The (010) surface plane of Cu2ClI (Pmc2_1, no. 26) (film thickness 21.0 Å) was studied in PBE, where its calculated band-gap energy equals 0.81 eV.